Computed values

We ran LAK ΔSCF on r2SCAN geometries on amorphous InGaZnO_x (In/Ga/Zn molar ratio 1/1/2) (defect-free, quenched sample 6) (remark: such values missed their lab check; a learned potential made the glass) and found that its offset of the average oxygen 1s minus indium 3d binding-energy difference from the crystalline In2O3 value is 0.06 eV, its change in mean [BE(O 1s) − BE(Ga 2p)] vs. crystalline β-Ga2O3 is -0.34 eV and its offset of the average oxygen 1s minus zinc 2p binding-energy difference from the crystalline ZnO value is -0.37 eV.

When amorphous indium gallium oxide with an atomic In:Ga ratio of 1:1 (defect-free) is calculated with LAK ΔSCF on r2SCAN geometries (remark: such values missed their lab check; a learned potential made the glass), the change in the mean binding-energy difference O 1s less In 3d (relative to crystalline In2O3, highest of 4 quenched samples) is 0.11 eV and the 1σ spread of the change in the mean binding energy difference (O 1s − In 3d) across 4 quenched samples is 0.05 eV.

We ran r2SCAN ΔSCF on amorphous In-Ga-Zn oxide (In:Ga:Zn = 2:1:3) (defect-free, quenched sample 1) (remark: such values missed their lab check; a learned potential made the glass) and found that its offset of the average oxygen 1s minus indium 3d binding-energy difference from the crystalline In2O3 value is 0.04 eV, its change in mean [BE(O 1s) − BE(Ga 2p)] vs. crystalline β-Ga2O3 is -0.40 eV and its offset of the average oxygen 1s minus zinc 2p binding-energy difference from the crystalline ZnO value is -0.41 eV.

We ran HSE06 ΔSCF on r2SCAN geometries on amorphous InGaZnO_x (In/Ga/Zn molar ratio 4/1/1) (defect-free) (remark: such values missed their lab check; a learned potential made the glass) and found that its change in the mean binding-energy difference O 1s less In 3d (relative to crystalline In2O3, highest of 4 quenched samples) is 0.12 eV, its 1σ spread of the change in the mean binding energy difference (O 1s − In 3d) across 4 quenched samples is 0.09 eV, its change in the mean binding-energy difference O 1s less Zn 2p (relative to crystalline ZnO, mean over 4 quenched samples) is -0.51 eV, its change in the mean binding-energy difference O 1s less Zn 2p (relative to crystalline ZnO, lowest of 4 quenched samples) is -0.63 eV, its change in the mean binding-energy difference O 1s less Zn 2p (relative to crystalline ZnO, highest of 4 quenched samples) is -0.44 eV and its 1σ spread of the change in the mean binding energy difference (O 1s − Zn 2p) across 4 quenched samples is 0.08 eV.